Relaxed structures from a DFT study of these cases:
- an O vacancy with added 2 H near the interface of HfSiO4 on Si(001)
- an O vacancy near the interface of HfSiO4 on Si(001)

They can include metastable forms and reference structures, such as a clean host or a free molecule. Learned potentials proposed many of the starting structures, and made any amorphous part.

A periodic cell (H6Hf19O87Si123, charge +4), relaxed in r2SCAN:
235
Lattice="10.8885 0 0 0 10.8885 0 -1.2979 0.0441 32.6726" pbc="T T T"
O 9.248 1.438 0.137
O 1.217 3.945 0.058
O 3.608 6.821 0.075
Si 0.256 5.226 0.445
Si 4.836 5.774 0.439
Si 5.639 10.25 0.444
Si 8.099 2.504 0.612
Si 7.447 8.659 0.608
Si 10.357 0.359 0.676
Si 2.291 2.885 0.728
Si 2.558 7.929 0.714
Si 9.331 4.188 1.715
Si 6.487 1.243 1.762
Si 6.468 6.884 1.783
Si 3.852 9.536 1.848
Si 3.851 4.151 1.899
Si 9.199 9.578 1.873
Si 1.052 1.424 2.037
Si 1.111 6.729 2.054
Si 5.204 2.689 3.149
Si 7.903 5.501 3.078
Si 2.482 0.006 3.222
Si 10.574 8.183 3.216
Si 7.871 0.035 3.275
Si 10.586 2.856 3.277
Si 5.143 8.158 3.272
Si 2.517 5.428 3.379
Si 6.563 4.111 4.48
Si 3.804 1.408 4.57
Si 9.219 1.452 4.588
Si 9.19 6.843 4.554
Si 1.079 9.554 4.557
Si 6.495 9.561 4.609
Si 1.073 4.128 4.677
Si 3.817 6.854 4.678
Si 10.617 0.058 5.916
Si 5.224 5.446 5.937
Si 5.148 0.044 5.967
Si 2.448 2.732 5.983
Si 7.878 2.794 5.955
Si 10.579 5.517 5.967
Si 2.43 8.223 5.984
Si 7.87 8.193 5.964
Si 1.054 1.403 7.327
Si 6.501 1.441 7.291
Si 3.807 4.142 7.286
Si 9.217 4.16 7.324
Si 6.508 6.847 7.329
Si 1.041 6.891 7.312
Si 3.768 9.603 7.338
Si 9.233 9.602 7.268
Si 7.875 0.062 8.647
Si 2.441 5.514 8.644
Si 2.416 0.058 8.725
Si -0.298 2.782 8.694
Si 5.165 2.791 8.677
Si 7.878 5.499 8.728
Si 5.14 8.216 8.699
Si -0.301 8.254 8.674
Si 9.183 1.438 10.03
Si 3.794 1.46 10.02
Si 1.078 4.181 10.005
Si 3.752 6.871 10.049
Si 9.231 6.911 10.032
Si 6.515 9.608 10.017
Si 6.481 4.157 10.069
Si 1.025 9.598 10.067
Si -0.353 0.076 11.416
Si 5.167 0.1 11.38
Si 2.469 2.846 11.379
Si 7.837 2.772 11.448
Si -0.269 5.548 11.379
Si 5.122 5.52 11.446
Si 2.39 8.219 11.436
Si 7.866 8.245 11.412
Si 1.058 1.497 12.634
Si 9.232 4.2 12.686
Si 3.797 9.625 12.686
Si 6.451 1.433 12.844
Si 3.782 4.17 12.842
Si 1.041 6.865 12.835
Si 6.506 6.887 12.768
Si 9.17 9.613 12.806
Si 2.411 0.134 13.963
Si -0.239 2.875 14.005
Si 7.873 5.477 14.114
Si 5.143 8.296 14.092
Si 7.803 0.055 14.22
Si 2.432 5.522 14.237
Si -0.363 8.237 14.169
Si 5.122 2.807 14.268
Si 9.293 1.513 15.292
Si 1.11 9.662 15.313
Si 3.617 1.433 15.495
Si 3.87 6.921 15.5
Si 9.151 6.869 15.534
Si 6.593 4.124 15.596
Si 1.004 4.178 15.555
Si 6.409 9.586 15.645
Si -0.151 0.248 16.594
Si 5.631 5.943 16.731
Si 2.612 8.507 16.686
Si 8.327 2.982 16.835
Si 7.283 7.677 16.778
Si 4.7 10.759 16.85
Si 1.99 2.483 16.907
Si -0.504 5.395 16.923
O 0.854 1.328 17.404
O 9.279 4.221 17.353
O 3.596 9.638 17.482
H 9.944 10.362 17.586
O 1.606 7.765 17.744
O 5.23 0.745 18.147
O 8.186 1.978 18.093
H 5.308 5.578 18.129
O 2.436 2.912 18.41
O 7.58 7.982 18.509
H 7.71 8.937 18.65
Hf 0.446 6.922 19.004
O 3.976 7.608 19.233
Si 4.723 0.952 19.656
O 10.046 8.411 19.685
O -0.205 0.34 19.791
O 3.13 0.522 19.785
Hf 8.881 1.566 19.902
Hf 1.515 1.97 19.964
O 9.773 5.728 19.962
O 2.022 5.888 20.01
O -0.101 3.176 20.133
O 1.466 9.132 20.12
O 7.59 0.175 20.219
O 5.035 2.396 20.294
H 1.97 4.932 20.281
O 4.459 5.061 20.332
Si 3.644 6.434 20.272
Hf 3.407 9.284 20.289
Si -0.043 9.704 20.403
O 8.306 3.454 20.456
Hf 8.316 7.168 20.502
O 5.246 10.486 20.505
Si 9.671 4.231 20.725
O 2.635 3.316 21.008
Si 4.225 3.601 21.067
O 7.64 8.888 21.312
Si 6.685 10.295 21.445
O 7.086 6.12 21.608
O 3.584 7.39 21.586
O 1.382 0.991 21.931
O 9.364 1.52 22.041
O -0.408 9.744 21.97
O 9.92 4.654 22.282
O 9.318 7.277 22.315
O 3.196 9.861 22.252
O 6.93 0.564 22.579
O 4.864 3.892 22.56
O 5.765 9.216 22.612
Si 2.647 0.414 22.822
O 3.798 1.491 22.915
Si 8.073 1.604 23.08
Si 9.668 5.955 23.229
Hf 7.323 7.926 23.24
Hf -0.179 0.261 23.284
O 7.433 3.067 23.335
Hf 6.577 4.897 23.379
Hf 4.14 8.225 23.402
O 5.62 6.866 23.766
O 8.235 5.904 24.043
O 2.156 7.859 23.98
O 0.063 6.126 24.149
O 1.818 0.073 24.18
O 8.929 0.909 24.302
Hf 4.537 2.682 24.327
O 7.819 9.092 24.647
Si 1.367 6.743 24.877
O -0.248 9.902 24.914
O 5.634 1.224 24.994
O 5.654 4.348 25.158
O 2.445 5.567 25.18
O 3.976 9.25 25.17
O 2.966 3.037 25.429
Hf 1.74 9.399 25.766
Hf 8.876 10.275 25.812
O 0.984 7.621 26.172
Si 2.494 4.35 26.26
Si 5.906 1.05 26.566
Si 4.522 9.248 26.716
O 7.452 0.664 26.878
O -1.059 1.125 26.913
O 1.03 4.295 26.96
O 5.623 8.108 27.044
O 5.084 10.688 27.12
O 5.586 2.468 27.235
O 1.158 10.572 27.22
Hf 5.699 4.399 27.296
O 8.973 9.115 27.387
O 3.572 4.611 27.464
O 3.128 9.078 27.496
Si 0.197 0.761 27.814
O 7.615 4.691 27.752
O 1.137 1.996 28.364
Si 5.789 7.63 28.622
Hf 8.393 1.085 28.666
O 5.172 6.126 28.671
Hf 0.584 4.073 28.811
O 9.558 3.178 28.885
Si 8.464 8.862 28.899
O 3.541 0.826 29.033
Si 8.644 4.575 29.004
O 7.373 7.654 28.988
O -0.929 5.585 29.076
O -0.604 0.306 29.179
O 7.83 10.248 29.43
O 5.253 3.792 29.5
Si 2.315 1.677 29.553
O 4.896 8.576 29.557
Hf 3.654 5.035 29.723
O 1.616 5.699 29.657
Hf 3.34 9.78 29.69
O 7.143 2.051 29.756
O -1.092 8.499 29.814
O 2.404 3.286 29.887
O 1.61 8.759 29.923
O 7.716 4.52 30.341
Si 6.534 3.375 30.418
Hf 0.176 7.013 30.398
O 1.585 0.642 30.579
Hf 0.185 10.091 30.73
O 3.986 5.363 31.603
O 3.85 10.263 31.57
O -0.958 6.109 31.725
O 6.084 3.166 31.947
H 6.573 8.303 31.911
O -1.037 10.799 32.04
O 0.403 8.425 32.059
H 1.697 2.22 32.313

A periodic cell (H6Hf19O87Si123, charge +4), relaxed in r2SCAN:
235
Lattice="10.8885 0 0 0 10.8885 0 -1.2979 0.0441 32.6726" pbc="T T T"
O 9.265 1.455 0.141
O 1.238 3.956 0.057
O 3.627 6.836 0.074
Si 0.272 5.233 0.445
Si 4.852 5.785 0.431
Si 5.652 10.261 0.438
Si 8.114 2.519 0.616
Si 7.466 8.676 0.601
Si 10.372 0.374 0.681
Si 2.312 2.896 0.723
Si 2.573 7.938 0.713
Si 9.35 4.201 1.717
Si 6.502 1.254 1.761
Si 6.488 6.897 1.773
Si 3.869 9.548 1.845
Si 3.871 4.164 1.895
Si 9.215 9.592 1.874
Si 1.073 1.439 2.035
Si 1.129 6.739 2.055
Si 5.226 2.706 3.145
Si 7.924 5.52 3.073
Si 2.504 0.023 3.218
Si 10.596 8.2 3.212
Si 7.891 0.051 3.273
Si 10.609 2.872 3.275
Si 5.166 8.172 3.264
Si 2.539 5.441 3.376
Si 6.584 4.132 4.474
Si 9.21 6.863 4.55
Si 3.825 1.428 4.566
Si 9.24 1.471 4.585
Si 1.101 9.573 4.552
Si 6.514 9.578 4.604
Si 1.094 4.146 4.675
Si 3.839 6.873 4.672
Si 10.641 0.079 5.908
Si 7.903 2.817 5.948
Si 5.248 5.468 5.929
Si 5.172 0.065 5.959
Si 2.472 2.752 5.978
Si 10.602 5.539 5.959
Si 2.455 8.245 5.975
Si 7.893 8.214 5.957
Si 1.076 1.425 7.321
Si 6.524 1.466 7.282
Si 3.829 4.167 7.278
Si 9.239 4.186 7.318
Si 1.063 6.916 7.302
Si 6.529 6.873 7.322
Si 3.79 9.627 7.33
Si 9.255 9.627 7.26
Si 7.901 0.09 8.635
Si 2.466 5.544 8.631
Si 2.443 0.083 8.716
Si -0.273 2.809 8.683
Si 5.191 2.818 8.665
Si 7.902 5.528 8.72
Si 5.165 8.244 8.689
Si -0.275 8.28 8.661
Si 3.82 1.489 10.009
Si 9.206 1.468 10.019
Si 1.103 4.212 9.99
Si 3.776 6.9 10.038
Si 9.255 6.945 10.023
Si 6.54 9.64 10.005
Si 6.504 4.187 10.059
Si 1.05 9.623 10.055
Si -0.324 0.107 11.396
Si 5.197 0.133 11.368
Si 7.862 2.804 11.436
Si 2.501 2.883 11.361
Si -0.244 5.577 11.363
Si 5.147 5.552 11.434
Si 2.418 8.248 11.425
Si 7.892 8.284 11.402
Si 1.087 1.533 12.605
Si 9.257 4.234 12.673
Si 3.827 9.66 12.671
Si 6.476 1.471 12.837
Si 3.812 4.201 12.834
Si 1.066 6.889 12.819
Si 6.533 6.921 12.751
Si 9.194 9.661 12.794
Si 2.452 0.189 13.934
Si -0.209 2.901 13.977
Si 7.899 5.513 14.098
Si -0.336 8.273 14.136
Si 5.176 8.329 14.074
Si 7.837 0.11 14.219
Si 2.453 5.544 14.227
Si 5.154 2.845 14.268
Si 9.328 1.578 15.303
Si 1.139 9.71 15.251
Si 3.65 1.471 15.494
Si 1.035 4.17 15.541
Si 3.9 6.948 15.473
Si 9.182 6.906 15.507
Si 6.625 4.171 15.601
Si 6.446 9.624 15.624
Si -0.127 0.26 16.564
Si 2.649 8.564 16.61
Si 5.651 5.987 16.73
Si 7.31 7.714 16.759
Si 4.741 10.789 16.834
Si 2.011 2.482 16.929
Si 8.364 3.05 16.864
Si -0.427 5.456 16.858
O 0.875 1.319 17.387
O 3.637 9.661 17.416
O 9.275 4.352 17.459
H 9.965 10.35 17.537
O 1.609 7.864 17.649
O 8.238 2.033 18.111
H 5.337 5.635 18.136
O 5.243 0.738 18.162
O 2.44 2.899 18.436
O 7.583 8.012 18.496
H 7.706 8.968 18.649
H 9.289 5.039 18.859
Hf 0.565 6.996 18.96
O 3.974 7.609 19.268
Si 4.693 0.938 19.66
O -0.267 0.245 19.8
O 3.104 0.491 19.772
O 9.533 5.481 19.764
O 10.018 8.32 19.758
Hf 8.865 1.462 19.911
Hf 1.546 1.98 20.013
O 1.908 6.055 19.971
O -0.183 3.055 20.148
O 1.434 9.078 20.094
O 7.545 0.101 20.204
O 5.02 2.386 20.282
O 4.343 5.045 20.325
Si 3.48 6.407 20.257
Hf 3.388 9.243 20.311
Si -0.069 9.636 20.438
Hf 8.251 7.187 20.5
O 5.202 10.474 20.528
O 8.228 3.318 20.553
Si 9.605 4.065 20.794
O 2.65 3.162 21.111
Si 4.197 3.591 21.057
O 7.588 8.859 21.321
Si 6.63 10.272 21.459
O 7.061 6.098 21.608
O 3.545 7.366 21.599
O 1.352 0.928 21.958
O -0.413 9.677 22.009
O 9.353 1.453 22.055
O 9.93 4.665 22.245
O 9.314 7.229 22.257
O 3.157 9.815 22.275
O 4.87 3.858 22.549
O 6.904 0.552 22.57
O 5.733 9.195 22.632
Si 2.619 0.365 22.853
O 3.79 1.414 22.96
Si 8.057 1.571 23.091
Si 9.655 5.948 23.218
Hf -0.197 0.208 23.308
Hf 7.281 7.895 23.252
O 7.454 3.049 23.351
Hf 6.559 4.862 23.377
Hf 4.093 8.177 23.396
O 5.6 6.834 23.775
O 8.225 5.889 24.025
O 2.116 7.842 23.999
O 1.792 0.033 24.215
O 0.037 6.106 24.153
O 8.901 0.865 24.315
Hf 4.518 2.657 24.313
O 7.807 9.05 24.653
Si 1.343 6.713 24.889
O -0.269 9.857 24.946
O 5.667 1.248 24.994
O 5.646 4.328 25.158
O 2.428 5.537 25.169
O 3.948 9.207 25.176
O 2.962 3.011 25.436
Hf 1.722 9.36 25.791
Hf 8.853 10.239 25.829
O 0.972 7.575 26.198
Si 2.489 4.328 26.258
Si 5.905 1.047 26.568
Si 4.51 9.239 26.712
O 7.436 0.625 26.899
O 9.815 1.099 26.918
O 1.026 4.279 26.96
O 5.631 8.123 27.058
O 5.044 10.697 27.085
O 1.14 10.537 27.248
O 5.605 2.458 27.259
Hf 5.698 4.389 27.289
O 8.958 9.085 27.406
O 3.57 4.596 27.459
O 3.126 9.059 27.512
O 7.612 4.696 27.747
Si 0.184 0.743 27.82
O 1.129 1.981 28.359
Si 5.781 7.626 28.631
Hf 8.381 1.073 28.677
O 5.161 6.123 28.66
Hf 0.579 4.062 28.81
O 9.551 3.176 28.877
Si 8.453 8.849 28.92
O 3.539 0.816 29.027
Si 8.642 4.577 28.997
O 7.361 7.641 29.014
O -0.928 5.583 29.074
O -0.618 0.305 29.192
O 7.821 10.238 29.446
Si 2.312 1.666 29.544
O 5.254 3.791 29.505
O 4.888 8.565 29.572
Hf 3.652 5.027 29.716
O 1.615 5.689 29.656
Hf 3.333 9.772 29.691
O 7.145 2.047 29.777
O -1.098 8.494 29.828
O 2.4 3.275 29.878
O 1.604 8.747 29.926
O 7.718 4.523 30.336
Si 6.537 3.379 30.422
Hf 0.181 7.01 30.393
O 1.587 0.629 30.573
Hf 0.182 10.085 30.733
O 3.99 5.367 31.595
O 3.855 10.269 31.568
O -0.952 6.113 31.726
H 6.596 8.323 31.905
O 6.093 3.183 31.956
O -1.027 10.806 32.047
O 0.408 8.427 32.064
H 1.717 2.23 32.307

A periodic cell (H6Hf19O87Si123, charge +4), relaxed in r2SCAN:
235
Lattice="10.8885 0 0 0 10.8885 0 -1.2979 0.0441 32.6726" pbc="T T T"
O 9.257 1.453 0.133
O 1.233 3.958 0.05
O 3.619 6.835 0.072
Si 0.265 5.231 0.447
Si 4.844 5.786 0.436
Si 5.648 10.261 0.443
Si 8.106 2.516 0.613
Si 7.46 8.674 0.601
Si 10.363 0.374 0.68
Si 2.306 2.897 0.722
Si 2.566 7.937 0.714
Si 9.343 4.196 1.713
Si 6.5 1.252 1.763
Si 6.483 6.895 1.774
Si 3.864 9.545 1.844
Si 3.865 4.162 1.895
Si 9.21 9.59 1.872
Si 1.067 1.437 2.031
Si 1.125 6.736 2.054
Si 5.22 2.703 3.146
Si 7.92 5.515 3.073
Si 2.498 0.021 3.216
Si 10.591 8.196 3.211
Si 7.886 0.046 3.276
Si 10.604 2.869 3.275
Si 5.161 8.17 3.266
Si 2.535 5.44 3.378
Si 6.584 4.124 4.473
Si 9.21 6.855 4.548
Si 1.1 9.565 4.55
Si 3.824 1.42 4.565
Si 9.24 1.463 4.585
Si 6.515 9.569 4.607
Si 1.093 4.138 4.674
Si 3.84 6.864 4.673
Si 10.641 0.07 5.91
Si 7.902 2.809 5.949
Si 5.249 5.459 5.932
Si 5.17 0.058 5.962
Si 2.472 2.744 5.98
Si 10.601 5.531 5.962
Si 2.454 8.238 5.976
Si 7.893 8.204 5.96
Si 1.082 1.411 7.322
Si 6.528 1.453 7.284
Si 3.836 4.152 7.28
Si 9.243 4.173 7.32
Si 1.069 6.902 7.304
Si 6.536 6.856 7.325
Si 3.793 9.614 7.332
Si 9.262 9.611 7.262
Si 7.905 0.074 8.637
Si 2.473 5.53 8.634
Si 2.446 0.07 8.723
Si -0.269 2.794 8.685
Si 5.196 2.805 8.672
Si 7.906 5.513 8.727
Si 5.17 8.23 8.692
Si -0.269 8.266 8.669
Si 9.217 1.445 10.019
Si 3.83 1.47 10.015
Si 1.112 4.194 9.989
Si 3.787 6.882 10.042
Si 9.261 6.928 10.027
Si 6.548 9.62 10.008
Si 6.515 4.165 10.068
Si 1.063 9.604 10.065
Si -0.318 0.086 11.405
Si 5.206 0.111 11.376
Si 7.872 2.773 11.441
Si 2.508 2.866 11.365
Si 5.16 5.537 11.442
Si -0.237 5.557 11.362
Si 2.436 8.231 11.437
Si 7.899 8.268 11.412
Si 1.1 1.508 12.609
Si 9.27 4.204 12.666
Si 3.854 9.632 12.691
Si 6.493 1.434 12.847
Si 3.824 4.181 12.834
Si 1.074 6.871 12.814
Si 6.545 6.904 12.765
Si 9.199 9.645 12.807
Si 2.465 0.164 13.941
Si -0.199 2.876 13.979
Si 7.918 5.483 14.09
Si -0.332 8.246 14.138
Si 5.211 8.318 14.115
Si 2.463 5.531 14.219
Si 7.836 0.07 14.257
Si 5.168 2.818 14.26
Si 9.326 1.567 15.309
Si 1.142 9.686 15.254
Si 3.677 1.442 15.491
Si 1.057 4.148 15.529
Si 3.901 6.928 15.473
Si 9.182 6.88 15.499
Si 6.627 4.155 15.586
Si 6.493 9.563 15.711
Si -0.109 0.262 16.556
Si 2.661 8.552 16.615
Si 5.64 5.957 16.717
Si -0.406 5.433 16.842
Si 4.766 10.766 16.845
Si 2.043 2.47 16.912
Si 8.366 3.059 16.856
Si 7.358 7.616 16.878
O 0.905 1.312 17.374
O 3.637 9.654 17.428
O 9.294 4.346 17.452
H 9.984 10.365 17.547
O 1.618 7.858 17.675
O 8.217 2.056 18.113
H 5.287 5.559 18.102
O 5.232 0.752 18.166
O 2.459 2.902 18.423
O 7.765 7.626 18.5
H 9.305 5.126 18.88
Hf 0.567 6.962 18.942
H 9.318 8.846 18.915
O 3.986 7.627 19.286
O 9.96 8.557 19.599
Si 4.689 0.949 19.663
O -0.218 0.365 19.789
O 3.098 0.496 19.781
O 9.576 5.55 19.774
Hf 8.853 1.54 19.916
O 1.919 6.062 19.946
Hf 1.55 2.011 19.994
O -0.168 3.104 20.13
O 1.401 9.074 20.137
O 7.559 0.176 20.25
O 5.011 2.396 20.294
O 4.339 5.054 20.334
Si 3.492 6.421 20.267
Hf 3.391 9.258 20.325
Hf 8.066 7.138 20.429
O 8.243 3.401 20.54
Si -0.019 9.792 20.458
O 5.205 10.486 20.529
Si 9.638 4.115 20.789
O 2.64 3.183 21.116
Si 4.19 3.601 21.07
O 7.555 8.861 21.291
Si 6.638 10.293 21.457
O 6.932 6.09 21.598
O 3.526 7.378 21.61
O 1.343 0.926 21.947
O -0.467 9.726 21.987
O 9.349 1.508 22.065
O 9.282 7.219 22.148
O 9.969 4.681 22.247
O 3.153 9.832 22.28
O 6.909 0.548 22.603
O 4.853 3.873 22.564
O 5.723 9.211 22.636
Si 2.612 0.384 22.853
O 3.778 1.438 22.959
Si 8.05 1.595 23.099
Si 9.651 5.994 23.164
Hf 7.283 7.915 23.231
Hf -0.208 0.244 23.324
O 7.431 3.067 23.354
Hf 6.533 4.883 23.391
Hf 4.102 8.196 23.41
O 5.601 6.861 23.8
O 8.219 5.925 23.973
O 2.12 7.875 24.012
O 0.012 6.196 24.117
O 1.781 0.062 24.216
O 8.905 0.9 24.324
Hf 4.502 2.669 24.328
O 7.824 9.072 24.624
Si 1.324 6.747 24.882
O -0.278 9.881 24.937
O 5.636 1.244 25.004
O 5.625 4.343 25.166
O 2.385 5.549 25.158
O 3.952 9.238 25.179
O 2.938 3.031 25.437
Hf 1.726 9.378 25.796
Hf 8.844 10.257 25.829
O 0.956 7.601 26.197
Si 2.464 4.349 26.258
Si 5.889 1.056 26.576
Si 4.508 9.247 26.719
O 7.429 0.65 26.894
O 9.808 1.108 26.919
O 1.005 4.293 26.966
O 5.62 8.121 27.056
O 5.052 10.697 27.112
O 1.133 10.554 27.245
O 5.576 2.469 27.255
Hf 5.678 4.4 27.301
O 8.943 9.096 27.399
O 3.549 4.623 27.453
O 3.116 9.069 27.506
O 7.595 4.701 27.749
Si 0.175 0.755 27.824
O 1.117 1.993 28.363
Si 5.772 7.633 28.633
Hf 8.373 1.085 28.678
O 5.15 6.131 28.67
Hf 0.563 4.072 28.816
O 9.535 3.181 28.881
Si 8.444 8.858 28.917
O 3.529 0.83 29.027
Si 8.625 4.582 29
O 7.354 7.649 29.011
O -0.945 5.588 29.077
O -0.626 0.313 29.192
O 7.812 10.247 29.441
Si 2.302 1.678 29.547
O 5.235 3.798 29.503
O 4.88 8.578 29.567
Hf 3.635 5.04 29.723
O 1.599 5.698 29.66
Hf 3.327 9.787 29.699
O 7.124 2.054 29.766
O -1.105 8.503 29.822
O 2.388 3.287 29.881
O 1.601 8.759 29.928
O 7.699 4.527 30.337
Si 6.518 3.383 30.422
Hf 0.166 7.016 30.401
O 1.58 0.638 30.574
Hf 0.177 10.091 30.733
O 3.983 5.369 31.597
O 3.852 10.279 31.571
O -0.966 6.114 31.727
H 6.589 8.321 31.904
O 6.078 3.178 31.954
O -1.035 10.805 32.045
O 0.4 8.428 32.063
H 1.713 2.232 32.308

A periodic cell (H6Hf19O87Si123, charge +2), relaxed in r2SCAN:
235
Lattice="10.8885 0 0 0 10.8885 0 -1.2979 0.0441 32.6726" pbc="T T T"
O 3.573 6.836 0.048
O 9.228 1.458 0.123
O 1.195 3.972 0.053
Si 0.23 5.246 0.469
Si 4.805 5.797 0.457
Si 5.623 10.275 0.475
Si 8.08 2.519 0.624
Si 7.424 8.68 0.631
Si 10.334 0.38 0.681
Si 2.266 2.916 0.743
Si 2.542 7.946 0.734
Si 9.301 4.209 1.725
Si 6.468 1.271 1.78
Si 6.437 6.906 1.799
Si 3.825 4.177 1.915
Si 3.828 9.558 1.859
Si 9.182 9.603 1.884
Si 1.027 1.444 2.037
Si 1.09 6.753 2.067
Si 7.876 5.523 3.093
Si 2.454 0.034 3.23
Si 5.18 2.721 3.162
Si 10.55 8.209 3.227
Si 7.85 0.059 3.287
Si 10.564 2.879 3.285
Si 5.114 8.185 3.288
Si 2.493 5.462 3.396
Si 6.553 4.125 4.505
Si 3.793 1.421 4.583
Si 9.215 1.463 4.607
Si 9.181 6.855 4.571
Si 1.071 9.564 4.573
Si 6.489 9.57 4.628
Si 1.062 4.136 4.69
Si 3.812 6.864 4.704
Si 10.607 0.075 5.922
Si 5.211 5.47 5.95
Si 5.135 0.064 5.968
Si 2.432 2.75 5.989
Si 7.87 2.81 5.959
Si 10.566 5.531 5.971
Si 2.416 8.24 5.988
Si 7.855 8.209 5.972
Si 1.064 1.399 7.347
Si 6.509 1.437 7.306
Si 3.814 4.137 7.305
Si 9.227 4.157 7.344
Si 1.049 6.886 7.327
Si 9.242 9.599 7.286
Si 6.522 6.842 7.356
Si 3.776 9.6 7.351
Si 7.878 0.067 8.646
Si 2.442 5.517 8.644
Si 2.421 0.06 8.727
Si -0.294 2.786 8.695
Si 5.167 2.795 8.675
Si 7.883 5.503 8.733
Si 5.143 8.221 8.697
Si -0.297 8.257 8.674
Si 3.818 1.446 10.033
Si 9.203 1.421 10.043
Si 1.099 4.17 10.02
Si 9.256 6.898 10.049
Si 6.536 9.595 10.029
Si 6.501 4.139 10.083
Si 3.772 6.857 10.06
Si 1.046 9.584 10.079
Si -0.335 0.068 11.411
Si 5.189 0.09 11.38
Si 2.487 2.838 11.372
Si 7.85 2.763 11.442
Si -0.251 5.543 11.382
Si 5.139 5.511 11.441
Si 2.407 8.209 11.431
Si 7.885 8.237 11.411
Si 1.087 1.48 12.639
Si 9.256 4.181 12.691
Si 3.82 9.61 12.691
Si 3.805 4.154 12.846
Si 1.066 6.855 12.846
Si 6.53 6.872 12.774
Si 9.198 9.599 12.816
Si 6.48 1.414 12.854
Si 2.435 0.119 13.952
Si -0.217 2.858 13.99
Si 7.893 5.463 14.103
Si 5.164 8.281 14.087
Si 7.834 0.043 14.227
Si 2.456 5.513 14.235
Si -0.332 8.233 14.176
Si 5.142 2.791 14.26
Si 9.332 1.504 15.308
Si 1.147 9.66 15.332
Si 3.638 1.409 15.498
Si 1.026 4.158 15.548
Si 3.895 6.91 15.51
Si 9.174 6.857 15.533
Si 6.611 4.109 15.593
Si 6.429 9.571 15.649
Si -0.108 0.249 16.617
Si 5.657 5.926 16.729
Si 2.644 8.496 16.693
Si 8.337 2.973 16.815
Si 7.301 7.657 16.765
Si 2.022 2.484 16.895
Si -0.492 5.367 16.905
Si 4.723 10.741 16.851
O 9.291 4.203 17.367
O 0.89 1.33 17.478
O 3.621 9.624 17.537
H 9.978 10.352 17.594
O 1.628 7.761 17.76
O 5.255 0.745 18.146
O 8.183 1.974 18.089
H 5.352 5.574 18.137
O 2.47 2.934 18.402
O 7.587 7.964 18.517
H 7.712 8.922 18.643
Hf 0.447 6.887 18.966
O 3.987 7.58 19.22
Si 4.736 0.948 19.646
O 10.057 8.387 19.685
O -0.22 0.326 19.786
O 3.142 0.525 19.77
Hf 8.877 1.563 19.88
Hf 1.508 1.946 19.889
O 9.763 5.712 19.959
O 2.023 5.861 19.994
O -0.108 3.159 20.119
O 1.475 9.157 20.118
O 7.592 0.167 20.214
H 1.98 4.899 20.249
Hf 3.411 9.278 20.231
O 5.046 2.384 20.305
O 4.457 5.044 20.336
Si 3.639 6.415 20.261
Si -0.045 9.691 20.393
O 8.301 3.443 20.461
Hf 8.32 7.16 20.481
O 5.25 10.475 20.496
Si 9.67 4.217 20.715
O 2.625 3.291 20.983
Si 4.21 3.582 21.059
O 7.644 8.88 21.307
Si 6.689 10.288 21.432
O 7.084 6.116 21.602
O 3.577 7.378 21.57
O 1.375 0.979 21.903
O 9.364 1.514 22.037
O -0.415 9.73 21.962
O 3.206 9.857 22.215
O 9.924 4.641 22.275
O 9.314 7.267 22.31
O 6.928 0.558 22.571
O 4.846 3.882 22.559
O 5.77 9.212 22.606
Si 2.642 0.403 22.786
O 3.786 1.485 22.915
Si 8.069 1.6 23.069
Si 9.661 5.942 23.217
Hf 7.322 7.916 23.225
Hf -0.182 0.258 23.259
O 7.426 3.062 23.324
Hf 6.563 4.892 23.365
Hf 4.133 8.228 23.373
O 5.612 6.862 23.749
O 8.229 5.886 24.035
O 2.151 7.855 23.965
O 1.817 0.054 24.148
O 0.055 6.118 24.141
O 8.921 0.908 24.295
Hf 4.523 2.679 24.324
O 7.827 9.078 24.638
Si 1.358 6.745 24.864
O -0.253 9.908 24.903
O 5.632 1.226 24.987
O 5.646 4.345 25.151
O 2.431 5.567 25.176
O 3.976 9.246 25.151
O 2.952 3.04 25.427
Hf 1.74 9.402 25.75
Hf 8.873 10.275 25.801
O 0.969 7.627 26.153
Si 2.485 4.354 26.261
Si 5.899 1.049 26.561
Si 4.508 9.245 26.704
O 7.444 0.661 26.877
O -1.067 1.13 26.91
O 1.024 4.301 26.966
O 5.615 8.11 27.034
O 5.07 10.688 27.106
O 5.571 2.466 27.226
O 1.164 10.604 27.18
Hf 5.687 4.398 27.302
O 8.975 9.118 27.381
O 3.568 4.619 27.455
O 3.109 9.075 27.472
O 7.607 4.689 27.75
Si 0.195 0.768 27.807
O 1.126 2.004 28.369
Si 5.783 7.638 28.615
Hf 8.394 1.083 28.665
O 5.165 6.135 28.671
Hf 0.576 4.084 28.821
O 9.55 3.175 28.884
Si 8.47 8.861 28.896
O 3.527 0.837 29.035
Si 8.636 4.573 29.004
O 7.37 7.658 28.972
O -0.938 5.582 29.078
O -0.601 0.294 29.165
O 7.828 10.246 29.422
O 5.245 3.8 29.491
O 4.895 8.591 29.542
Si 2.303 1.686 29.562
O 7.129 2.055 29.733
Hf 3.645 5.047 29.743
O 1.607 5.708 29.662
Hf 3.343 9.798 29.725
O -1.092 8.499 29.813
O 2.398 3.297 29.885
O 1.616 8.783 29.936
O 7.705 4.517 30.336
Si 6.522 3.373 30.419
Hf 0.173 7.024 30.44
O 1.574 0.66 30.591
Hf 0.176 10.106 30.752
O 3.965 5.381 31.609
O 3.852 10.282 31.58
O -0.979 6.122 31.73
O 6.065 3.164 31.938
H 6.537 8.331 31.926
O -1.07 10.825 32.023
O 0.383 8.445 32.066
H 1.675 2.262 32.32
